Relaxed structures from a DFT study of the aqueous cleavage of the Si-O bond of SiF2-O in the ring SiF2O(SiH2O)4 (a cluster model of SiO2) by HF; 3 further explicit waters

They can include metastable forms and fragments. Learned potentials proposed many of the starting structures.

The products' complex (3 F, 15 H, 8 O and 5 Si atoms, singlet), relaxed in B3LYP-D4 in a continuum of water:
31
pbc="F F F"
F -3.227 -0.88 -2.193
Si -2.215 0.344 -1.66
F -1.472 0.392 -3.105
O -1.596 -0.515 -0.415
Si -1.708 -2.003 0.263
O -0.787 -1.976 1.622
Si -0.282 -1.011 2.842
O 0.59 0.254 2.228
Si 2.093 0.466 1.569
O 2.474 -0.827 0.656
Si 2.403 -1.754 -0.698
O 1.383 -1.118 -1.81
F -3.478 1.317 -1.352
O -1.063 2.412 1.297
O 1.337 1.601 -2.145
O -1.141 1.787 -1.223
H -3.107 -2.29 0.64
H -1.155 -3.032 -0.636
H -1.438 -0.42 3.543
H 0.577 -1.819 3.726
H 3.083 0.568 2.658
H 2.026 1.691 0.751
H 1.867 -3.083 -0.347
H 3.785 -1.849 -1.22
H -0.193 1.747 -1.547
H -1.938 2.38 1.716
H -0.546 1.701 1.728
H 1.998 2.063 -1.602
H 1.416 -0.151 -2.004
H 1.441 1.958 -3.042
H -1.125 2.047 -0.241
